First-principles data

According to transition-state theory on r²SCAN+rVV10, the etch step (*Si)2(*SiH)Si(OH) + H2O(g) + H2O(g) → (*Si)2Si(OH)2 + *SiH2 + H2O(g) (H2O breaking the Si-Si dimer bond, with a second H2O as the proton's relay) on mono-H-terminated Si(100)-(2×1) (one H bonded to each dimer atom) (surface unit cell of 1.18 nm²) (remark: this method missed its lab check on barriers) has a log10 of the rate constant (s⁻¹) from the adsorbed state at 25 °C of -8.5, a log10 of the rate constant (s⁻¹) from the adsorbed state at 250 °C of -0.1 and a log10 of the rate constant (s⁻¹) from the adsorbed state at 600 °C of 4.3.
According to transition-state theory on HSE06-D3(BJ)//r²SCAN+rVV10, the reaction O-H* + GaEt3 → O-GaEt2* + C2H6 (first ligand exchange) on silanol-terminated SiO2(101) in the α-cristobalite structure, αOH = 4.9 OH/nm² (single silanols only) (surface cell area 1.63 nm²) (remark: r2SCAN+rVV10 missed its lab check on barriers) has a log10 of the rate constant in s⁻¹ from the adsorbed state at 100 °C of 3.8, a log10 of the rate constant in s⁻¹ from the adsorbed state at 200 °C of 5.7, a log10 of the rate constant in s⁻¹ from the adsorbed state at 300 °C of 7.0 and a log10 of the rate constant in s⁻¹ from the adsorbed state at 400 °C of 7.8.
According to transition-state theory on rev-vdW-DF2//r²SCAN+rVV10, the reaction F* + H* → HF(g) (recombinative desorption) at the two atoms of one dimer (Ge-F and Ge-H) on otherwise clean Si(001)-2×1 (2.36 nm² cell) (remark: r2SCAN+rVV10 missed its lab check on barriers) has a log10 of the rate constant in s⁻¹ at 400 °C of 2.3, a log10 of the rate constant in s⁻¹ at 600 °C of 4.8, a log10 of the rate constant in s⁻¹ at 800 °C of 6.4 and a log10 of the rate constant in s⁻¹ at 1000 °C of 7.5.